First-principles data

[r²SCAN+rVV10] Ca2MgCu2 (space group C2/c): shear modulus = 19 GPa, Young modulus = 50 GPa
[r²SCAN+rVV10] Ba5Bi2O2 (space group C2/m): shear modulus = 15 GPa, Young modulus = 38 GPa
[r²SCAN+rVV10] Eu7Er8YTe16 (space group R-3m): shear modulus = 32 GPa, Young modulus = 81 GPa
[r²SCAN+rVV10] Al5As3Se3 (space group Pmm2): shear modulus = 31 GPa, Young modulus = 77 GPa
[r²SCAN] Pt8Te (space group I4/mmm): shear modulus = 46 GPa, Young modulus = 130 GPa
[r²SCAN] Pt5Se8 (space group F-43m): shear modulus = 28 GPa, Young modulus = 76 GPa
[r²SCAN] Mg7GaV8O16 (space group P-1): shear modulus = 102 GPa, Young modulus = 256 GPa
[r²SCAN] Ag2BeSiTe4 (space group I-4): shear modulus = 20 GPa, Young modulus = 53 GPa